LAK on r2SCAN geometries predicts that an In atom (bonded to 6 O at 2.10 to 2.44 Å) in amorphous In-Zn-O with In:Zn = 5:1 (quenched, defect-free, sample ID 4) (remark: such values missed their lab check, which had only other elements; a learned potential made the glass) has an indium-115 quadrupolar coupling C_Q of 187 MHz.
r2SCAN on r2SCAN+rVV10 geometries gives an I atom (in I3Ti; bonded to Ti; one of 3 alike) of reacted TiI4 (split into ClI3Ti (with Cl from the slab, with no bond to the surface) and I (on Si)) on Cl-terminated Si(100)-(2×1) (one Cl per dimer atom) (surface concentration Γ = 0.85 nm⁻²) (remark: other products may be lower) a ground-state partial charge on I from Bader analysis of -0.40 e.
a collision-limit estimate on PBE0-D3(BJ) gives the gas-phase reaction TiBr(OMe)3 → Ti(OMe)3 + Br (remark: not checked against measurements) an upper-bound log10 k(p→∞) at 200 °C, with k in s⁻¹ of -21.0, an upper-bound log10 k(p→∞) at 300 °C, with k in s⁻¹ of -14.2 and an upper-bound log10 k(p→∞) at 400 °C, with k in s⁻¹ of -9.5.
r2SCAN+rVV10//rev-vdW-DF2 gives the reaction Ir(hfac)(CO)2(g) + 1/2 SiH4(g) → Ir(s) + 1/2 SiH3OC(CF3)(CHC(CF3)(O))(g) + 1/2 Hhfac(g) + 2 CO(g) (Hhfac: hexafluoroacetylacetone (enol), hfac: hexafluoroacetylacetonate) (remark: this method missed its lab check, putting depositions too far uphill) a reaction energy (electronic) of 1.05 eV, a Gibbs free energy of reaction at 200 °C and 1 bar partial pressure of each gas of -0.17 eV, a Gibbs free energy of reaction at 300 °C and 1 bar partial pressure of each gas of -0.41 eV and a Gibbs free energy of reaction at 400 °C and 1 bar partial pressure of each gas of -0.64 eV.